Calculated properties

Compound, Symmetry, Functional, Result, measured
ZrCuPdAu, "Pmmm, orthorhombic", r²SCAN, theoretical density 11.48 g cm⁻³; average nearest-neighbor distance ⟨d_NN⟩ 2.744 angstrom; a 3.812 angstrom; unit-cell edge length b 3.947 angstrom; cell length c 4.405 angstrom; average distance from the Cu site to its 12 nearest neighbors 2.871 angstrom, -
Mg4GeS5, "I4, tetragonal", GGA-PBEsol, theoretical density 3.069 g cm⁻³; average nearest-neighbor distance ⟨d_NN⟩ 2.582 angstrom; a 8.258 angstrom; cell length c 5.239 angstrom; average distance from the Mg site to its 6 nearest neighbors 2.607 angstrom, -
Sr2PdAg, R3m, r²SCAN, theoretical density 4.574 g cm⁻³; average nearest-neighbor distance ⟨d_NN⟩ 2.970 angstrom; a 4.615 angstrom; cell length c 23.00 angstrom; average distance from the Ag site to its 3 nearest neighbors 2.665 angstrom, -
Cs2Na2Mg4AsP3, "I4mm, tetragonal", r²SCAN, theoretical density 2.872 g cm⁻³; average nearest-neighbor distance ⟨d_NN⟩ 2.877 angstrom; a 6.222 angstrom; cell length c 17.23 angstrom; average distance d_avg from P to the 4 nearest atoms 2.600 angstrom; average distance d_avg from As to the 4 nearest atoms 2.750 angstrom, -
RuPt2, P-3m1, r²SCAN, theoretical density 18.45 g cm⁻³; average nearest-neighbor distance ⟨d_NN⟩ 2.700 angstrom; a 2.752 angstrom; cell length c 6.740 angstrom; average distance from the Ru site to its 12 nearest neighbors 2.726 angstrom, -
ordered ZnSe0.8Te0.2, "R3m, rhombohedral", r²SCAN, theoretical density 5.360 g cm⁻³; average nearest-neighbor distance ⟨d_NN⟩ 2.467 angstrom; a 4.073 angstrom; cell length c 49.84 angstrom; average distance from the Zn site to its 4 nearest neighbors 2.495 angstrom, -
CSi9, "I-4, tetragonal", r²SCAN, theoretical density 2.491 g cm⁻³; average nearest-neighbor distance ⟨d_NN⟩ 2.134 angstrom; a 8.220 angstrom; cell length c 5.223 angstrom; average distance from the C site to its 4 nearest neighbors 1.942 angstrom, -
Mn5Si, "Cmmm, orthorhombic", GGA-PBEsol, theoretical density 7.914 g cm⁻³; average nearest-neighbor distance ⟨d_NN⟩ 2.388 angstrom; a 3.869 angstrom; unit-cell edge length b 8.481 angstrom; cell length c 3.873 angstrom; average distance from the Si site to its 12 nearest neighbors 2.515 angstrom, -
GdTeCl, "P4/nmm, tetragonal", GGA-PBEsol, theoretical density 7.113 g cm⁻³; average nearest-neighbor distance ⟨d_NN⟩ 2.971 angstrom; a 4.328 angstrom; cell length c 7.985 angstrom; average distance from the Gd site to its 9 nearest neighbors 3.065 angstrom, -
AgAlSnTe4, I-4, r²SCAN, theoretical density 5.335 g cm⁻³; average nearest-neighbor distance ⟨d_NN⟩ 2.686 angstrom; a 6.328 angstrom; cell length c 11.88 angstrom; average distance from the Te site to its 3 nearest neighbors 2.744 angstrom, -
In2Ga2P2SbAs, P2, HSE, theoretical density 5.070 g cm⁻³; average nearest-neighbor distance ⟨d_NN⟩ 2.495 angstrom; a 5.882 angstrom; unit-cell edge length b 5.930 angstrom; cell length c 5.894 angstrom; cell angle beta (conventional cell) 90.25 deg, -
CsYIn2I2Br4, "P1, triclinic", GGA-PBEsol, theoretical density 4.454 g cm⁻³; average nearest-neighbor distance ⟨d_NN⟩ 2.967 angstrom; a 7.252 angstrom; unit-cell edge length b 7.812 angstrom; cell length c 7.931 angstrom; avg. NN distance (Br) 2.761 angstrom, -
Ta2NbVS8, Pmm2, r2SCAN+D3(BJ), theoretical density 5.479 g cm⁻³; average nearest-neighbor distance ⟨d_NN⟩ 2.439 angstrom; a 3.305 angstrom; unit-cell edge length b 12.24 angstrom; cell length c 5.711 angstrom; average distance from the Nb site to its 6 nearest neighbors 2.473 angstrom, -
ZrSn7O16, "P1, triclinic", r²SCAN, theoretical density 7.410 g cm⁻³; average nearest-neighbor distance ⟨d_NN⟩ 2.072 angstrom; a 5.083 angstrom; unit-cell edge length b 5.181 angstrom; cell length c 10.03 angstrom; average distance d_avg from Zr to the 7 nearest atoms 2.160 angstrom, -
CrZrWN3, "P3m1, trigonal", r²SCAN, theoretical density 10.03 g cm⁻³; average nearest-neighbor distance ⟨d_NN⟩ 2.126 angstrom; a 2.885 angstrom; cell length c 8.473 angstrom; average distance from the Zr site to its 6 nearest neighbors 2.348 angstrom, -
cobalt digermanide (CoGe2), "Pnnm, orthorhombic", r²SCAN, theoretical density 7.550 g cm⁻³; average nearest-neighbor distance ⟨d_NN⟩ 2.363 angstrom; a 5.676 angstrom; unit-cell edge length b 5.758 angstrom; cell length c 2.749 angstrom; average distance from the Co site to its 6 nearest neighbors 2.374 angstrom, CoGe2 (face-centered orthorhombic): density = 7.5 g/cm³